Computed values

| Crystal | Symmetry | System | Functional | Remark | Result |
|---|---|---|---|---|---|
| amorphous InGaZnO4 (a-InGaZnO4) | - | In atom (bonded to 6 O; 3.50 Å from the defect) at an O vacancy (charge 0; the missing O was bonded to 2 In and 2 Zn; nearest metals In at 1.7 Å, Zn at 1.8 Å, In at 2.4 Å, Ga at 3.0 Å and Zn at 3.5 Å) | DFT (r2SCAN) | not checked against measurements; a learned potential made the glass; includes a lasting rearrangement of the glass; with the core hole its sign may differ | initial-state In 1s binding-energy shift (relative to its element's mean in the defect-free film) 0.21 eV; initial-state In 1s binding-energy shift (relative to the same atom without the defect) 0.07 eV |
| gas-phase dissociation TiCl2(NMe2)2 → TiCl(NMe2)2 + Cl | - | - | r2SCAN-D4//ωB97X-D3(BJ) | not checked against measurements | bond dissociation energy at 0 K 4.74 eV |
| V_OH defect (one H inside an O vacancy) in a-In-Ga-Zn-O with In:Ga:Zn = 2:1:2 | - | Ga–H–In bridge in charge state +1, Ga–H 1.71 Å, H–In 2.12 Å, min. H···O separation 2.56 Å | DFT (r2SCAN) | a learned potential made the glass; this method's wavenumbers just missed their lab check | highest harmonic wavenumber of H 1333 cm-1; Bader charge of H -0.50 e |
| Al on Ga's site with added H near the interface of amorphous HfO2 on amorphous InGaZnO4 | - | 6.4 Å into the amorphous InGaZnO4 from interface 1 | DFT (r2SCAN) | one site in one model; not checked against measurements | passivation reaction energy (negative if exothermic) exchanging atoms with H2 molecules (Fermi level at mid-gap of amorphous InGaZnO4) -1.45 eV |
| RhO(CH2CHCHCH2)* on Rh(211) | - | - | r2SCAN+rVV10//rev-vdW-DF2 | the same calculation in rev-vdW-DF2 missed its lab check; the slab's lower magnetic state isn't used | formation energy (against Rh(s), CH4(g), H2O(g) and H2(g)) 2.82 eV |
| decomposition of adsorbed RuCl2(CO)2 to adsorbed RuCl2(CO) and adsorbed CO on Ru(0001) with 4.9 preadsorbed I atoms per nm² | - | surface cell area 1.02 nm² | optB88-vdW//rev-vdW-DF2 | the same calculation in rev-vdW-DF2 missed its lab check on clean surfaces' barriers; the barrier may be too low, as DFT didn't follow the whole path | activation barrier from the adsorbed reactant 0.79 eV; reverse activation barrier from the separately adsorbed products 1.91 eV |
| F-terminated Si(110) (one F per surface Si atom) | - | etch step (*Si)(*SiF)2SiF + MeOH(g) → (*Si)(*SiF)2Si(OCH3) + HF(g) (MeOH replacing F), 1.25 nm² surface cell | HSE06-D3(BJ)//r2SCAN+rVV10 with a ωB97M-V cluster correction | r2SCAN+rVV10 missed its lab check on barriers | activation barrier (from the adsorbed state) 1.23 eV; transition-state energy (relative to the separated reactants) 0.73 eV; reverse barrier (from the adsorbed products) 0.51 eV; overall barrier (largest rise from any state to a later one, desorption included) 1.23 eV |
| gaseous Re(O)H⁺ | - | doublet, cation of: hydridooxorhenium | ωB97X-D3(BJ) | a ground state's spin is unsure | Hirshfeld charge on the Re atom 1.02 e; Hirshfeld charge on the O atom -0.04 e; Hirshfeld charge on the H atom 0.02 e; Hirshfeld spin population on the Re atom 1.03; Hirshfeld spin population on the O atom -0.03; Hirshfeld spin population on the H atom 0.00 |
| a-InGaZnO (In:Ga:Zn = 1:1:2) | - | Ga atom (bonded to 4 O; 2.25 Å from the defect) at interstitial H (charge -1; as a hydroxyl; nearest metals Ga at 2.3 Å, Zn at 2.4 Å, Zn at 2.5 Å, Ga at 2.6 Å and In at 2.8 Å) | HSE06 on r2SCAN geometries | such values missed their lab check; a learned potential made the glass; metals trap two of the electrons, and in HSE06 such forms are almost never as stable as charge +1; includes a lasting rearrangement of the glass | quadrupole coupling C_Q of ⁷¹Ga -18.4 MHz |
| rutile GeO2 | P4_2/mnm, tetragonal | Ga_Ge, charge state -1, free-carrier scattering neglected, defect concentration 1 × 10²⁰ cm⁻³, directionally averaged | PBEsol (partly with r2SCAN force constants) + T-matrix and Boltzmann transport | the same calculation in r2SCAN missed its lab check on dopants that give free carriers; the defect's scattering is probably a little low | lattice thermal conductivity at 300 K (free paths limited by boundaries to 20 nm) 13.5 W/(m K); lattice thermal conductivity at 300 K (free paths limited by boundaries to 100 nm) 24.1 W/(m K); lattice thermal conductivity at 300 K (free paths limited by boundaries to 1000 nm) 36.1 W/(m K) |
| gas-phase dissociative ionization e⁻ + HfCp2Me2 → HfCp2Me + CH3⁺ + 2 e⁻ | - | - | B2GP-PLYP-D3(BJ)//ωB97X-D3(BJ) | not checked against measurements | thermochemical threshold energy at 0 K 12.68 eV |
| wurtzite-type AlN substituted with calcium on 12.5% of the cation sites and compensating nitrogen vacancies on 4.17% of the nitrogen sites | - | single-domain, fully relaxed Al42Ca6N46 supercell, one special quasi-random structure | DFT (r2SCAN) | not checked against measurements | piezoelectric constant e33 1.66 C/m²; piezoelectric constant e31 -0.61 C/m²; piezoelectric constant e15 -0.40 C/m²; piezoelectric constant e31,f of a clamped film -1.21 C/m² |
| amorphous Si2N2O surface with 1.7 NH2/nm², 3.4 OH/nm² and 3.4 NH/nm² | - | etch step (*NH)2(*O)Si(OH) + HF(g) → (*NH)2(*O)SiF + H2O(g) (HF replacing OH), Si site, starting coordination 2 O (1.62, 1.66 Å) + 2 N (1.70, 1.73 Å), rupture of the 1.62 Å bond, lateral cell area 1.18 nm² | r2SCAN+rVV10 | its edge-sharing tetrahedra may be unusually reactive; one patch of a glass that a learned potential made; one site of one small amorphous model; the surface is metastable, as it has a lower form | length of the new Si-F bond in the product 1.59 Å |
| the gas-phase reaction Hf(CH2tBu)Cl3 → HfCl3 + CH2tBu | - | - | CCSD(T)//PBE0-D3(BJ) | not checked against measurements | bond dissociation enthalpy at 298 K 310.3 kJ/mol |
| vapor-phase conversion of Rh(CH2CHCH2)3 to Rh(CH3N(CH3)NH)(CH2CHCH2)2 by protonolysis with (CH3)2NNH2 (byproduct CH3CHCH2) | - | - | PBE0-D3(BJ)//ωB97X-D3(BJ) | the same calculation in ωB97M-V missed its lab check on activation energies | activation enthalpy at 298 K (from separated reactants, singlet path) 58.9 kJ/mol |
| gas-phase dissociative ionization e⁻ + GeMe(NH2)3 → GeMe(NH2)2 + NH2⁺ + 2 e⁻ | - | - | ωB97M-V//ωB97X-D3(BJ) | not checked against measurements | thermochemical threshold energy at 0 K 14.85 eV |
| F at the position of one O atom in amorphous HfO2 between W(110) electrodes | - | interface 1, 2.1 Å from the electrode's outermost plane, site bonded to 1 Hf and 3 W, 8.8×10¹³ /cm² | DFT-PBEsol | one site in one model; the defect moves or rebonds away from this site; not checked against measurements | formation energy at the electrode's Fermi level (against F2 molecules and O2 molecules) 0.32 eV |
| α-quartz SiO2 | P3_221, trigonal | Al_Si-F_O, charge +1, spin 1/2, about C1 symmetry, nucleus: Si with 4 O at 1.60 to 1.63 Å, 3.65 Å from the atom with the most spin | hybrid DFT (HSE06) | HSE06, which gave the structure, may spread the hole too far; the isotropic part lacks core polarization | isotropic ²⁹Si hyperfine coupling a 13.6 MHz; axial ²⁹Si hyperfine coupling b (A∥ = a + 2b) -0.46 MHz |
| gaseous SnCl4(SMe2) | - | name: tetrachloro(dimethyl sulfide)tin | binary-encounter-Bethe (BEB) theory on Hartree-Fock orbitals with an ωB97M-V threshold | not checked against measurements | total electron-impact ionization cross section at 100 eV 23.0 Å²; total electron-impact ionization cross section at 200 eV 17.8 Å²; total electron-impact ionization cross section at 500 eV 10.2 Å²; total electron-impact ionization cross section at 1000 eV 6.11 Å² |
| (0001) surface of β-Si3N4 with NH2 and NH coverages of 6.0 and 6.0 nm⁻² | - | Mo atom (in F4H3MoN2; bonded to 4 F and N, and to N of the surface) of the adsorbed product of the step N-MoF5* + N2H4 → N-MoF4(NHNH2)* + HF (earlier: MoF6 binds at N-H and loses F as HF), 0.67 nm⁻² coverage | PBEsol ΔSCF on r2SCAN+rVV10 geometries | not checked against measurements; the product may have lower forms; less sure, as electrons probably drifted into a level that the hole pulls down; functionals disagree widely; less sure for a transition metal in a compound | core-level Mo 3d5/2 binding-energy shift (relative to Mo bonded to 6 F in gaseous MoF6) -8.14 eV |
| vacancy-compensated Sb-doped ZrO2 (monoclinic, P21/c) with 6.25% Sb on cation sites and 1.56% vacancies on O sites | - | σ = 0, single SQS configuration, Zr30Sb2O63 | r2SCAN+rVV10 | - | mean static permittivity (at fixed strain) 20.9; lowest principal static permittivity (at fixed strain) 17.7; middle principal static permittivity (at fixed strain) 22.0; highest principal static permittivity (at fixed strain) 23.1 |
| gaseous InF2(NH2) | - | name: amidodifluoroindium | ωB97X-D3(BJ) | - | Hirshfeld charge on the In atom 0.87 e; Hirshfeld charge on each F atom -0.36 e; Hirshfeld charge on the amido ligand -0.15 e |
| Nb(110) with 7.3 F per nm² on its terrace | - | etch step *NbOF + *F → NbOF2(g) (the Nb is an adatom, and takes F from the terrace), 1.23 nm² cell | rev-vdW-DF2//r2SCAN+rVV10 | not checked against measurements | activation barrier 0.78 eV; reverse barrier (from the adsorbed products) 0.38 eV |
| complexation of aqueous [Sb(OH)3] by C5H8O2 to form [Sb(C5H7O2)(OH)2] with loss of H2O | - | ligand, in any protonation state: acetylacetonate | DLPNO-CCSD(T)/CBS//B3LYP-D4 plus ωB97M-V/SMD solvation with no outer waters | not checked against measurements, and ωB97M-V/SMD's mean absolute error on binding constants is 8.1 log units | log10 of the equilibrium constant at 25 °C -5.2 |